First-principles data

gas-phase ion-pair formation e⁻ + AlF3(OMe2) → AlF3⁻ + Me2O⁺ + e⁻ by PBE0-D3(BJ)//ωB97X-D3(BJ) (remark: not checked against measurements) → thermochemical reaction threshold ΔE(0 K) 10.00 eV
gas-phase dissociative ionization e⁻ + ZnMe(OAc) → ZnMe + OAc⁺ (rearranged) + 2 e⁻ by ωB97M-V//ωB97X-D3(BJ) (remark: not checked against measurements) → thermochemical reaction threshold ΔE(0 K) 12.22 eV
Cl-atom loss on electron ionization of gaseous CHF₂Cl (products: CHF₂⁺ + Cl + 2 e⁻) by PBE0-D3(BJ)//ωB97X-D3(BJ) → thermochemical reaction threshold ΔE(0 K) 12.39 eV
dissociative ionization of gaseous PbBr by electron impact to give Pb + Br⁺ + 2 e⁻ by B2GP-PLYP-D3(BJ)//ωB97X-D3(BJ) (remark: not checked against measurements; an atom's spin-orbit lowering may be too small) → thermochemical reaction threshold ΔE(0 K) 14.55 eV
gas-phase dissociative electron attachment e⁻ + SnCl(OEt) → SnCl + OEt⁻ by ωB97M-V//ωB97X-D3(BJ) (remark: not checked against measurements) → thermochemical reaction threshold ΔE(0 K) 1.83 eV
Cl⁻ production by DEA to gas-phase WFCl₃ with WFCl₂ as the neutral fragment by CCSD(T)//ωB97X-D3(BJ) (remark: not checked against measurements) → thermochemical reaction threshold ΔE(0 K) 0.17 eV
gas-phase dissociative ionization e⁻ + WF5(OEt) → WF4(OEt)⁺ + F + 2 e⁻ by B2GP-PLYP-D3(BJ)//ωB97X-D3(BJ) (remark: not checked against measurements) → thermochemical reaction threshold ΔE(0 K) 12.65 eV
the gas-phase dissociative ionization e⁻ + AsO → As⁺ + O + 2 e⁻ by PBE0-D3(BJ)//ωB97X-D3(BJ) (remark: not checked against measurements; an atom's spin-orbit lowering may be too small) → thermochemical reaction threshold ΔE(0 K) 14.55 eV
gas-phase dissociative electron attachment e⁻ + Cu(acac)(PH3) → Cu(PH3)⁻ (as loosely held pieces) + acac, acac: acetylacetonato by r2SCAN-D4//ωB97X-D3(BJ) (remark: not checked against measurements) → thermochemical reaction threshold ΔE(0 K) 3.68 eV
the gas-phase dissociative ionization e⁻ + IrHF2 → IrF2⁺ + H + 2 e⁻ by B2GP-PLYP-D3(BJ)//ωB97X-D3(BJ) (remark: not checked against measurements) → thermochemical reaction threshold ΔE(0 K) 13.28 eV
electron-impact fragmentation of GaH₂(AsH₃) gas into the cation GaH(AsH₃)⁺ and the atomic anion H⁻ by r2SCAN-D4//ωB97X-D3(BJ) (remark: not checked against measurements) → thermochemical reaction threshold ΔE(0 K) 8.63 eV
ionizing electron–AsO(OH)₂ collision in the gas phase that yields the AsO(OH) cation, a neutral OH fragment and 2 free electrons by r2SCAN-D4//ωB97X-D3(BJ) (remark: not checked against measurements) → thermochemical reaction threshold ΔE(0 K) 12.10 eV
O atom elimination from ClOF upon gas-phase electron capture to leave the ClF⁻ anion by CCSD(T)//ωB97X-D3(BJ) (remark: not checked against measurements) → thermochemical reaction threshold ΔE(0 K) -0.62 eV
gas-phase ion-pair formation e⁻ + Nb(OEt)2 → Nb(OEt)⁺ + OEt⁻ + e⁻ by B2GP-PLYP-D3(BJ)//ωB97X-D3(BJ) (remark: not checked against measurements) → thermochemical reaction threshold ΔE(0 K) 9.61 eV
gas-phase ion-pair formation e⁻ + Nb(O)Me2 → Nb(O)Me⁺ + CH3⁻ + e⁻ by B2GP-PLYP-D3(BJ)//ωB97X-D3(BJ) (remark: not checked against measurements) → thermochemical reaction threshold ΔE(0 K) 10.25 eV
ionizing electron–Ni(CO)₃(PF₃) collision in the gas phase that yields the Ni(CO)₃ cation, a neutral PF₃ fragment and 2 free electrons by PBE0-D3(BJ)//ωB97X-D3(BJ) (remark: not checked against measurements; the double hybrid and the other functionals disagree) → thermochemical reaction threshold ΔE(0 K) 9.00 eV
electron-impact fragmentation of NH₂ gas into the cation NH⁺ and the atomic anion H⁻ by PBE0-D3(BJ)//ωB97X-D3(BJ) (remark: not checked against measurements; a ground state's spin is unsure) → thermochemical reaction threshold ΔE(0 K) 17.02 eV
gas-phase ion-pair formation e⁻ + Ir(acac)(C2H4) → Ir(C2H4)⁺ + acac⁻ + e⁻, acac: acetylacetonato by PBE0-D3(BJ)//ωB97X-D3(BJ) (remark: not checked against measurements) → thermochemical reaction threshold ΔE(0 K) 8.48 eV
the gas-phase dissociative electron attachment e⁻ + SiH(CF3) → SiH + CF3⁻ by r2SCAN-D4//ωB97X-D3(BJ) (remark: not checked against measurements) → thermochemical reaction threshold ΔE(0 K) 1.27 eV
gas-phase ion-pair formation e⁻ + Ru(EtCp)(CO)2 → Ru(EtCp)(CO)⁻ + CO⁺ + e⁻ by PBE0-D3(BJ)//ωB97X-D3(BJ) (remark: not checked against measurements) → thermochemical reaction threshold ΔE(0 K) 15.24 eV
gas-phase dissociative electron attachment e⁻ + phenol → Ph + OH⁻ by r2SCAN-D4//ωB97X-D3(BJ) (remark: not checked against measurements) → thermochemical reaction threshold ΔE(0 K) 2.92 eV
the gas-phase dissociative ionization e⁻ + YCp3 → YCp2 + Cp⁺ + 2 e⁻ by PBE0-D3(BJ)//ωB97X-D3(BJ) (remark: not checked against measurements) → thermochemical reaction threshold ΔE(0 K) 12.19 eV
gas-phase dissociative electron attachment e⁻ + Si(nPr)F2 → SiF2⁻ + nPr by CCSD(T)//ωB97X-D3(BJ) (remark: not checked against measurements) → thermochemical reaction threshold ΔE(0 K) 1.36 eV
Cl⁻ production by DEA to gas-phase RuFCl with RuF as the neutral fragment by ωB97M-V//ωB97X-D3(BJ) (remark: not checked against measurements) → thermochemical reaction threshold ΔE(0 K) 0.52 eV